MoO2Cl2* dissociation to MoOCl2* + O* over the hexagonal MoSi2(10-11) surface with Si termination; harmonic transition-state theory on RPBE//rev-vdW-DF2 (remark: the barrier may be too low, as DFT didn't follow the whole path); 200 °C forward rate constant, log10(k/s⁻¹): 1.9; 300 °C forward rate constant, log10(k/s⁻¹): 3.8; 400 °C forward rate constant, log10(k/s⁻¹): 5.2; log10 of the reverse rate constant in s⁻¹ at 300 °C, per site at unit coverages: -0.4; log10 γ at 300 °C, γ = reaction probability per gas-surface collision: -1.2
reaction SiN(C(CH3)(NCH(CH3)2))(CH(CH3)2)* → iPr-amd* + Si* on Cu(111), iPr-amd: N,N'-diisopropylacetamidinate; harmonic transition-state theory on RPBE//rev-vdW-DF2; 200 °C forward rate constant, log10(k/s⁻¹): -1.8; 300 °C forward rate constant, log10(k/s⁻¹): 0.7; 400 °C forward rate constant, log10(k/s⁻¹): 2.4; log10 of the reverse rate constant in s⁻¹ at 300 °C, per site at unit coverages: 9.5
bond scission of adsorbed CH3CH2CH2 that gives CH3CH2CH* and H* on iridium (211); harmonic transition-state theory on rev-vdW-DF2 (remark: this method missed its lab check on barriers); 200 °C forward rate constant, log10(k/s⁻¹): 12.8; 300 °C forward rate constant, log10(k/s⁻¹): 12.9; 400 °C forward rate constant, log10(k/s⁻¹): 13.0; log10 of the reverse rate constant in s⁻¹ at 300 °C, per site at unit coverages: 7.6
reaction chain-C6* → 2 CCC* on Si-terminated C54-TiSi2(111), chain-C6: a chain of bare carbon atoms; harmonic transition-state theory on r2SCAN+rVV10//rev-vdW-DF2 (remark: the same calculation in rev-vdW-DF2 missed its lab check on barriers; the surface itself rearranges; a much lower path may exist); 200 °C forward rate constant, log10(k/s⁻¹): -4.1; 300 °C forward rate constant, log10(k/s⁻¹): -0.9; 400 °C forward rate constant, log10(k/s⁻¹): 1.3; log10 of the reverse rate constant in s⁻¹ at 300 °C, per site at unit coverages: -0.1
BH2N(C(CH3)(NCH3))(CH3)* → Me-amd* + BH2* on the Ru(10-15) surface, Me-amd: N,N'-dimethylacetamidinate; harmonic transition-state theory on rev-vdW-DF2 (remark: this method missed its lab check on barriers); 200 °C forward rate constant, log10(k/s⁻¹): 5.2; 300 °C forward rate constant, log10(k/s⁻¹): 6.8; 400 °C forward rate constant, log10(k/s⁻¹): 7.8; log10 of the reverse rate constant in s⁻¹ at 300 °C, per site at unit coverages: 2.4; log10 γ at 300 °C, γ = reaction probability per gas-surface collision: 0.0
reaction AlH(CH3)2Cl* + RhCl2* → AlH(CH3)Cl* + Rh(CH3)Cl2* on the Al/Rh-terminated RhAl(110) surface; harmonic transition-state theory on r2SCAN+rVV10//rev-vdW-DF2 (remark: the same calculation in rev-vdW-DF2 missed its lab check on barriers; a bond is so stretched that an adsorbate may be little more than its pieces; the barrier may be far too high, as the path may not begin at the reactant's lowest pose); log10 of the forward rate constant in s⁻¹ at 200 °C, per site at unit coverages: 0.6; log10 of the forward rate constant in s⁻¹ at 300 °C, per site at unit coverages: 2.7; log10 of the forward rate constant in s⁻¹ at 400 °C, per site at unit coverages: 4.2
the reaction SiBr* → Br* + Si* on Si-terminated TaSi2(10-12); harmonic transition-state theory on r2SCAN+rVV10//rev-vdW-DF2 (remark: the same calculation in rev-vdW-DF2 missed its lab check on barriers; the saddle has no imaginary mode on a rigid slab; an earlier saddle may be higher); 200 °C forward rate constant, log10(k/s⁻¹): 4.7; 300 °C forward rate constant, log10(k/s⁻¹): 6.1; 400 °C forward rate constant, log10(k/s⁻¹): 7.0; log10 of the reverse rate constant in s⁻¹ at 300 °C, per site at unit coverages: 4.7
dissociation of adsorbed CH3CH into adsorbed CH2CH and H on the Al/Ni-terminated NiAl(110) surface; harmonic transition-state theory on rev-vdW-DF2 (remark: this method missed its lab check on barriers); 200 °C forward rate constant, log10(k/s⁻¹): 7.4; 300 °C forward rate constant, log10(k/s⁻¹): 8.3; 400 °C forward rate constant, log10(k/s⁻¹): 8.9; log10 of the reverse rate constant in s⁻¹ at 300 °C, per site at unit coverages: 7.1
Rh(CH3C(O)CHC(CH2)O)(acac)(ads) → Rh(acac)(ads) + CH3C(O)CHC(CH2)O(ads) on Rh(111), acac: acetylacetonate; harmonic transition-state theory on r2SCAN+rVV10//rev-vdW-DF2 (remark: the same calculation in rev-vdW-DF2 missed its lab check on barriers; DFT didn't follow the whole path; the slab's lower magnetic state isn't used); 200 °C forward rate constant, log10(k/s⁻¹): -0.5; 300 °C forward rate constant, log10(k/s⁻¹): 2.1; 400 °C forward rate constant, log10(k/s⁻¹): 3.8; log10 of the reverse rate constant in s⁻¹ at 300 °C, per site at unit coverages: 9.3
fragmentation of adsorbed SiI2CH3 into CH3 and SiI2 adspecies on Si-terminated t-WSi2(112); harmonic transition-state theory on optB88-vdW//rev-vdW-DF2 (remark: the same calculation in rev-vdW-DF2 missed its lab check on barriers; only an estimate, as no saddle converged); 200 °C forward rate constant, log10(k/s⁻¹): 0.9; 300 °C forward rate constant, log10(k/s⁻¹): 3.0; 400 °C forward rate constant, log10(k/s⁻¹): 4.4
dissociation of NH2* into NH* and H* on the Si-terminated TiSi(210) surface (lattice parameters b < c < a); harmonic transition-state theory on r2SCAN+rVV10//rev-vdW-DF2 (remark: the same calculation in rev-vdW-DF2 missed its lab check on barriers); 200 °C forward rate constant, log10(k/s⁻¹): 4.6; 300 °C forward rate constant, log10(k/s⁻¹): 6.1; 400 °C forward rate constant, log10(k/s⁻¹): 7.2; log10 of the reverse rate constant in s⁻¹ at 300 °C, per site at unit coverages: 0.8
reaction NiCl2* + H* → NiCl* + HCl* on Ni-terminated δ-Ni2Si(100) (axes b < a < c); harmonic transition-state theory on optB88-vdW//rev-vdW-DF2 (remark: the same calculation in rev-vdW-DF2 missed its lab check on barriers; the saddle has no imaginary mode on a rigid slab); log10 of the forward rate constant in s⁻¹ at 200 °C, per site at unit coverages: 1.3; log10 of the forward rate constant in s⁻¹ at 300 °C, per site at unit coverages: 3.4; log10 of the forward rate constant in s⁻¹ at 400 °C, per site at unit coverages: 4.9; log10 of the reverse rate constant in s⁻¹ at 300 °C, per site at unit coverages: 10.5